{"compound": "V2Al5(100) surface", "space_group": "P4/mbm, tetragonal", "system": "slab thickness = 9.0 Å", "method": "GGA-PBE", "remark": "doubtful: it includes the strain energy of another functional's geometry", "E_surf [J/m²]": 2.00}